Simulation summary

Calculations on Ca on Al's site next to S on N's site in wurtzite AlN (P63mc) (charge +1, spin 1/2, about Cs symmetry, nucleus: Al with 4 N at 1.87 to 1.90 Å, 4.51 Å from the atom with the most spin, mean of 2 alike) with r2SCAN on HSE06 geometries yield a ²⁷Al C_Q of -2.91 MHz and a site spin magnetisation (Voronoi-cell integration) of 0.005 electrons.
With DFT-HSE06, we obtain for Hf on Al's site next to a vacancy of Al in theta-Al2O3 (C2/m) (charge 0, spin 1, on the Al site with 4 O at a mean 1.77 Å and the Al site with 4 O at a mean 1.77 Å, about Cs symmetry, nucleus: Al with 6 O at 1.86 to 2.02 Å, 1.89 Å from the atom with the most spin, mean of 2 alike) (remark: the ground state is unsure) a ²⁷Al C_Q of 2.67 MHz, an EFG asymmetry parameter η of 0.64, a site spin magnetisation (Voronoi-cell integration) of -0.005 electrons, an atomic s spin population ρ_s (PAW sphere) of -0.003 electrons, a p-orbital spin population in the atom's PAW sphere of -0.004 electrons and a d-orbital spin population in the atom's PAW sphere of -0.001 electrons.